First-principles data

Calculations on the recoil ejection of TiF4 from the surface of TiN(100), initially bare, with N swapped for 3 F at 2.8 nm⁻² (single trajectory, E_recoil = 9.062 eV, TiF₄ with its bridging ligands kicked collectively along the outward normal, 1 Ti–N + 4 F–Ti bonds to the surface, Ti depth 0.20 Å below the top atom, cell area 0.71 nm², 0 K) with r2SCAN molecular dynamics yield a z(15.37 fs) − z(0) for TiF₄ of 0.540 Å, a z(32.11 fs) − z(0) for TiF₄ of 1.04 Å, a z(51.76 fs) − z(0) for TiF₄ of 1.54 Å, a z(74.22 fs) − z(0) for TiF₄ of 2.06 Å, a z(96.67 fs) − z(0) for TiF₄ of 2.54 Å and a z(120.72 fs) − z(0) for TiF₄ of 3.03 Å.